DFT results

crystal; space group; case; functional; remark; result
ThGeO4; No. 141; Ta incorporated on the Th sublattice, on 1 of 6 sublattice sites; r2SCAN+D3(BJ); doubtful: it includes the strain energy of another functional's geometry; substitution energy E_sub 6.37 eV
Ca2NI; No. 166; (11-20) facet, t_film = 3.8 Å; DFT-PBE; -; calculated electronic band gap 1.37 eV
ordered GaSb0.5As0.5; No. 25; Bi incorporated on the As sublattice (site 2 of 2), on 1 of 6 sublattice sites; DFT-PBE; -; calculated electronic gap between occupied and empty levels 0.000 eV
TiMoS2Se2; No. 156; neutral S-on-Se antisite (next to 3 Ti), supercell of 24 atoms; rev-vdW-DF2; doubtful; electronic DOS in a window of about ±0.4 eV centered on the Fermi energy 0.268 states/eV per atom
Bi4Sb2Te5Se; No. 156; -; PBE+D3(BJ); -; calculated electronic gap between occupied and empty levels 0.083 eV
HfTi4VN6; No. 156; O incorporated on the N sublattice (site 2 of 6), 4.17% O doping; DFT-PBEsol; doubtful: a reported test of magnetic order or of stability may not show what is said of it; electronic DOS in a window of about ±0.4 eV centered on the Fermi energy 0.441 states/eV per atom
marcasite-type CoTe2; -; (0 1 0) facet, t_film = 15.7 Å; DFT-PBE; -; "electronic DOS in a window of about ±0.2 eV centered on the Fermi energy 0.558 states/eV per atom; DOS spin polarization near EF 1.70 %"
RhCo2Pt3; P4/mmm; (101) surface, 10.6 Å film; DFT (LDA); -; net magnetic moment μ 0.83 μ_B/atom
MgGeAs2; No. 122; (1 1 0) facet, t_film = 6.3 Å; DFT-r2SCAN; -; calculated lowest direct bandgap 0.611 eV
Al2CTe; No. 160; neutral Te self-interstitial, 28-atom simulation cell, with respect to the elemental phases; DFT (LDA); doubtful: it includes the strain energy of another functional's geometry; formation energy 0.83 eV
SnGe2O6; No. 5; Bi incorporated on the Sn sublattice, on 1 of 4 sublattice sites; r2SCAN+D3(BJ)-ATM; -; "total spin moment ms of the cell 1 μ_B; largest on-site spin moment 0.199 μ_B"
HfTa2Si6; No. 21; (0 0 1) facet, t_film = 19.9 Å; DFT-PBEsol; -; surface energy σ 2.62 J m⁻²
HfSnS4; No. 74; (1 1 0) facet, t_film = 10.2 Å; DFT-PBEsol; -; calculated electronic band gap 1.13 eV
Zn6Se2STe3; No. 157; -; WC; -; electron effective mass m* 0.12 m_e
ZrTa2Ga9; No. 12; -; DFT-PBE; -; electronic DOS in a window of about ±0.4 eV centered on the Fermi energy 0.216 states/eV per atom
Hg3S2Se; No. 119; (1 0 0) facet, t_film = 6.3 Å; DFT-PBE; -; calculated lowest direct bandgap 0.801 eV
BiFe2AlO6; R3; neutral Li interstitial, 40-atom cell; r2SCAN0; -; "calculated electronic gap between occupied and empty levels 1.982 eV; total spin moment ms of the cell 1 μ_B; largest on-site spin moment 4.007 μ_B"
HfZrS3Se; No. 6; -; PBE+D3(BJ); -; mean spacing of neighbouring layers 5.844 Å
Ga2AlPAs2; Imm2; neutral P-on-Ga antisite, 30-atom cell; DFT-PBE; -; "mean radial shift ⟨Δr⟩ of the defect's first neighbours (negative if inward) 0.050 Å; maximum change in position of a host atom 0.062 Å"
Mg3Cd4Hg2Zn3S12; P31m; -; PET-MAD-S 1.6 (machine-learned potential); -; volume per atom 23.3 Å³ per atom
Sn2GeS2Se4; -; neutral Sn-on-Se antisite (site 3 of 4) in a sheet, supercell of 27 atoms; DFT-PBEsol; -; "distance between the outermost atomic planes 3.794 Å; mean radial shift ⟨Δr⟩ of the defect's first neighbours (negative if inward) 0.245 Å; maximum change in position of a host atom 0.601 Å"
Hf3TaSe8; No. 12; freestanding sheet, 1L nanosheet; PBE+D3(BJ); -; energy of cleavage 0.47 J m⁻²
CrTiHfN3; No. 44; (0 1 0) facet, t_film = 6.5 Å; DFT-PBEsol; -; net magnetic moment μ 0.35 μ_B/atom
InAl2GaP4; No. 8; -; DFT-PBE; -; "volumetric mass density 3.397 g cm⁻³; average nearest-neighbor distance ⟨dNN⟩ 2.403 Å; length of lattice vector a 14.71 Å; lattice parameter b 3.962 Å; c 6.858 Å; cell angle beta (conventional cell) 117.5 degrees"
Mg5ZnO6; No. 12; (1 0 0) facet, t_film = 13.6 Å; PET-OMat-S+D3(BJ) (machine-learned potential); -; surface energy σ 2.62 J m⁻²
MgSiAs2; No. 33; (0 1 0) facet, t_film = 12.6 Å; DFT-PBE; -; electron affinity (EA) 3.96 eV
ordered Si0.5Sn0.5; No. 8; neutral Si-on-Sn antisite (site 3 of 5), supercell of 30 atoms; LAK; -; electronic DOS in a window of about ±0.4 eV centered on the Fermi energy 0.040 states/eV per atom
Mg2ZnO3; No. 36; -; DFT-PBE; -; ΔH_mix relative to ZnO (P63mc) and MgO (P63mc) -6.856 meV/atom
AlCl3; No. 12; freestanding sheet, number of layers: 4; PBE0@PBE; -; electron affinity (EA) 1.65 eV
CrPd3Co2O6; C2/m; (010) surface, 4.3 Å film; DFT-PBEsol; doubtful; electronic DOS in a window of about ±0.2 eV centered on the Fermi energy 0.724 states/eV per atom
cubic Hf3N4; No. 220; C incorporated on the N sublattice, on 1 of 16 sublattice sites; DFT-r2SCAN; -; "length of lattice vector a 6.693 Å; ⟨d⟩ from the doped site to its 9 NNs 2.411 Å; relative change in volume per atom 0.359 %"
cubic BaZrO3; No. 221; As incorporated on the O sublattice, 4.17% As doping; DFT-PBE; -; "⟨d⟩ from the doped site to its 2 NNs 2.515 Å; relative change in volume per atom 4.157 %"